Calculated properties

| Compound | Space group | Functional | K$_0$ [GPa] |
|---|---|---|---|
| cubic LaAlBr$_6$ | Fm$\bar{3}$m | AM05 | 32 |